* pair of neutral Ta and Tl atoms in vacuum, most stable electronic state found, plus sign indicates excess positive charge on the Tl side: scalar-relativistic r2SCAN dipole moment (1.6 Å apart) -2.68 D, dipole moment (1.8 Å apart) -1.79 D, dipole moment (2 Å apart) -1.00 D, dipole moment (2.2 Å apart) -1.21 D, dipole moment (2.4 Å apart) -1.24 D, dipole moment (2.6 Å apart) 0.37 D
* pair of neutral S and Hf atoms in vacuum, most stable electronic state found, plus sign indicates excess positive charge on the Hf side: scalar-relativistic r2SCAN dipole moment (0.25 Å apart) 4.89 D, dipole moment (0.3 Å apart) 3.44 D, dipole moment (0.35 Å apart) 0.78 D, dipole moment (0.4 Å apart) -1.43 D, dipole moment (0.45 Å apart) -1.02 D, dipole moment (0.5 Å apart) 2.17 D
* gaseous SiCl(OMe)3, name: chlorotrimethoxysilane: ωB97M-V without VV10//ωB97X-D3(BJ) dipole moment 0.02 D
* pair of neutral P and Te atoms in vacuum, most stable electronic state found, plus sign indicates excess positive charge on the Te side: scalar-relativistic r2SCAN dipole moment (1.2 Å apart) 1.14 D, dipole moment (1.3 Å apart) 0.96 D, dipole moment (1.4 Å apart) 0.91 D, dipole moment (1.5 Å apart) 0.95 D, dipole moment (1.6 Å apart) 1.00 D, dipole moment (1.8 Å apart) 1.02 D
* gaseous [ZnCl(OiPr)]2: PBE0-D3(BJ) dipole moment 0.06 D, HOMO energy -8.12 eV, calculated HOMO-LUMO gap 6.99 eV, zero-point energy 524.8 kJ/mol, standard entropy at 298 K 583 J/(mol K), harmonic wavenumber of the strongest infrared band 1153 cm-1
* gaseous Sn(SiCl3)Cl3: PBE0-D3(BJ) dipole moment 2.38 D, HOMO energy -8.77 eV, calculated HOMO-LUMO gap 6.14 eV, zero-point energy 25.9 kJ/mol, standard entropy at 298 K 485 J/(mol K), harmonic wavenumber of the strongest infrared band 613 cm-1
* gaseous CHCCHCHCHO: PBE0-D3(BJ) dipole moment 3.48 D, HOMO energy -7.69 eV, calculated HOMO-LUMO gap 5.14 eV, zero-point energy 186.8 kJ/mol, standard entropy at 298 K 323 J/(mol K)
* gaseous Hdmap, Hdmap: 1-dimethylamino-2-propanol, dmap: 1-dimethylamino-2-propoxide: ωB97X-D3(BJ) dipole moment 2.67 D